Computed values

When a surface Ga atom (bonded to 3 O, and to Cl of the adsorbate; 1.9 Å below the adsorbate-free surface's top heavy atom) beside reacted SiH2Cl2 (split into ClH2Si (on O and Zn) and Cl (on Ga)) on bare amorphous InGaZnO4 (coverage 0.86 per nm²) is calculated with HSE06 ΔSCF on r²SCAN+rVV10 geometries (remark: its lab check passed, but had no case like this; one small patch, and a learned potential made the glass; other products may be lower), the ΔE$_{B}$(Ga 2p3/2) relative to the substrate line is 0.30 eV.